formula, symmetry, system, method, remark, result
Al₃Ga₂InN₆, "Cm, no. 8", P = 16 GPa, DFT-PBE, doubtful, hole mass (harmonic mean over directions) 0.794 m_e
YAlN2, Ima2, -, DFT-PBE, -, hole mass (harmonic mean over directions) 2.582 m_e; energy relative to the R3m order -18.96 meV/atom
PbCsBr₂Cl, "P4/mmm, no. 123", (100) in-plane biaxial strain of +1.6%, WC, -, "hole mass (harmonic mean over directions) 0.164 m_e; energy relative to the unstrained cell 3.776 meV/atom; mean in-plane stress, positive in tension 0.918 GPa"
SnSrO₂, "P4mm, no. 99", -, r²SCAN+rVV10, doubtful, hole mass (harmonic mean over directions) 0.571 m_e